ordered W0.5Mo0.5N (space group Cc) by r2SCAN → minimum first-shell distance around Mo 2.137 Å, distance from molybdenum to the furthest atom in its first coordination sphere 2.261 Å
Ta2WMo2 (space group C2/m) by PBEsol → minimum first-shell distance around Mo 2.728 Å, distance from molybdenum to the furthest atom in its first coordination sphere 2.784 Å
Mo3Al8 (space group C2/m) by r2SCAN → minimum first-shell distance around Mo 2.543 Å, distance from molybdenum to the furthest atom in its first coordination sphere 2.981 Å
HfMo3N4 (space group P2/m) by PBE → minimum first-shell distance around Mo 2.175 Å, distance from molybdenum to the furthest atom in its first coordination sphere 2.220 Å
ordered W0.4Mo0.6 (space group C2/m) by r2SCAN → minimum first-shell distance around Mo 2.735 Å, distance from molybdenum to the furthest atom in its first coordination sphere 2.742 Å
ordered W0.25Mo0.75 (space group P2/m) by PBEsol → minimum first-shell distance around Mo 2.713 Å, distance from molybdenum to the furthest atom in its first coordination sphere 2.720 Å
TiMo2SnS8 (space group C2/m) by PBEsol → minimum first-shell distance around Mo 2.390 Å, distance from molybdenum to the furthest atom in its first coordination sphere 2.411 Å
Ti3Mo3Si5 (space group Cm) by PBEsol → minimum first-shell distance around Mo 2.346 Å, distance from molybdenum to the furthest atom in its first coordination sphere 2.602 Å
NbW2Mo (space group Pm) by r2SCAN → minimum first-shell distance around Mo 2.756 Å, distance from molybdenum to the furthest atom in its first coordination sphere 2.793 Å
MoO2Br2 (space group Cc) by rev-vdW-DF2 → minimum first-shell distance around Mo 1.743 Å, distance from molybdenum to the furthest atom in its first coordination sphere 1.765 Å
W2Mo2SeTe7 (space group Pm) by rev-vdW-DF2 → minimum first-shell distance around Mo 2.572 Å, distance from molybdenum to the furthest atom in its first coordination sphere 2.746 Å
W3MoS2Se6 (space group Pm) by PBE+D3(BJ) → minimum first-shell distance around Mo 2.409 Å, distance from molybdenum to the furthest atom in its first coordination sphere 2.530 Å